Computed values

CaGa₄Sc₂ in No. 71 by r2SCAN meta-GGA → absolute value of eQV_zz/h at the scandium nucleus 6.43 MHz, highest nuclear quadrupole resonance frequency of scandium 1.37 MHz
La2Pt3CuSn4 in P-4m2 by r2SCAN meta-GGA → absolute value of eQV_zz/h at the copper nucleus 5.02 MHz, highest nuclear quadrupole resonance frequency of copper 2.51 MHz
LiMn3(HPO4)2(PO4) in C2/c by r2SCAN+U → absolute value of eQV_zz/h at the hydrogen nucleus 0.080 MHz, highest nuclear quadrupole resonance frequency of hydrogen 0.068 MHz
As₃Be₃Sc in No. 148 by r2SCAN meta-GGA → absolute value of eQV_zz/h at the beryllium nucleus 0.163 MHz, highest nuclear quadrupole resonance frequency of beryllium 0.082 MHz, EFG tensor eigenvalue Vzz for As -2.35 ×10²¹ V/m², EFG asymmetry (As) 0.37, absolute value of eQV_zz/h at the arsenic nucleus 17.7 MHz, highest nuclear quadrupole resonance frequency of arsenic 9.02 MHz
AgLaPdSi₂ in No. 119 by r2SCAN meta-GGA → absolute value of eQV_zz/h at the palladium nucleus 9.93 MHz, highest nuclear quadrupole resonance frequency of palladium 2.98 MHz, EFG tensor eigenvalue Vzz for Ag -0.43 ×10²¹ V/m², EFG asymmetry (Ag) 0.00, EFG tensor eigenvalue Vzz for Si 1.04 ×10²¹ V/m², EFG asymmetry (Si) 0.18
BaBi₂Pd in No. 63 by r2SCAN+rVV10 → absolute value of eQV_zz/h at the palladium nucleus 29.5 MHz, highest nuclear quadrupole resonance frequency of palladium 8.83 MHz
C₂MnO₆Sr in No. 148 by r2SCAN+U → absolute value of eQV_zz/h at the oxygen nucleus 7.61 MHz, highest nuclear quadrupole resonance frequency of oxygen 2.02 MHz
VMnB in P-62m by r2SCAN meta-GGA → absolute value of eQV_zz/h at the manganese nucleus 35.0 MHz, highest nuclear quadrupole resonance frequency of manganese 9.68 MHz